Computed values

[r2SCAN] MgHgS2 in P-4m2: bulk elastic modulus = 59 GPa
[r²SCAN+rVV10] RhSiSe in Pbca: average volume per atom = 16.8 Å³ per atom
[AMSET without the carriers' screening of phonons (r²SCAN's bands fitted to HSE06's, with spin-orbit coupling)] stannite Cu2ZnSiTe4 in I-42m, temperature: 600, bands: hse06, carriers: holes, doping: 19: AMSET-predicted Seebeck coefficient α at nh = 10¹⁹ cm⁻³ and T = 600 K = 346 μV/K, maximum p-type power factor at 600 K from AMSET = 29.8 μW/(cm K²), (S²σ)_max for hole doping along the highest-PF axis (AMSET, T = 600 K) = 30.4 μW/(cm K²), p-type power factor anisotropy at 600 K (AMSET, best-axis peak over worst-axis value at the same doping) = 1.1, peak p-type ZT at 600 K with an assumed lattice thermal conductivity = 1.02
[r2SCAN] YCoC in Cmcm, no spin: formation energy = -0.19 eV per atom
[r²SCAN+rVV10] BeCd2ZnAs8 in C222: mass per unit volume = 5.64 g/cm³, energy relative to the most stable decomposition products = 70 meV atom⁻¹, E_coh per atom = 2.83 eV per atom
[Boltzmann equation in r²SCAN+rVV10] cristobalite-like BPO4, temperature: 300: mean phonon thermal conductivity κph at 300 K calculated using r2SCAN with van der Waals corrections = 57.9 W/m-K, minimum over directions of the lattice thermal conductivity κl at 300 K from r2SCAN Boltzmann transport = 53.42 W/m-K, max-to-min anisotropy ratio of the phonon thermal conductivity at 300 K from r²SCAN BTE calculations = 1.13, r2SCAN BTE mode-averaged phonon linewidth normalized by frequency at 300 K = 0.59 %, ratio of coherence conductivity κc to total lattice thermal conductivity κL at 300 K (BTE with the r2SCAN functional) = 0.28 %
[HSE06] FrLuO2 in Pbca: computed energy gap = 4.29 eV
[r2SCAN] ScGaN2 in Pmc21: mass per unit volume = 4.63 g/cm³, energy relative to the most stable decomposition products = 200 meV atom⁻¹, E_coh per atom = 5.33 eV per atom